Calculated properties

Within PBEsol+D3, Ga₄Ge₂TeSe (I4̄) is found to have an energy of formation of -0.22 eV/atom.

Within PET-MAD-S 1.6 (machine-learned potential), Li3Cl2At (Imm2) is found to have a volume of 24.8 Å³/atom.